Simulation summary

1. InGaZnO₄ (amorphous, quench rate = 3 K/ps), O atom (bonded to 3 Ga; 3.38 Å from the defect) at interstitial H (charge -1; as H on metal; nearest metals Ga at 1.6 Å, Zn at 2.0 Å, Zn at 2.4 Å, Ga at 3.1 Å and Zn at 3.1 Å): HSE06 on r2SCAN geometries (remark: such values missed their lab check; a learned potential made the glass; usually not the lowest form at this charge) oxygen-17 quadrupolar coupling C_Q 5.67 MHz
2. amorphous multicomponent oxide with In, Ga and Zn cations in a mole ratio of 3:1:2, O atom (bonded to 2 In, 1 Ga and 1 Zn; 3.04 Å from the defect) at interstitial H (charge -1; as H on metal; nearest metals In at 1.8 Å, In at 2.1 Å, Zn at 2.6 Å, Ga at 3.1 Å and In at 3.2 Å): r²SCAN (remark: such values missed their lab check; a learned potential made the glass; usually not the lowest form at this charge) oxygen-17 quadrupolar coupling C_Q 3.92 MHz, asymmetry parameter of the nuclear quadrupole interaction 0.32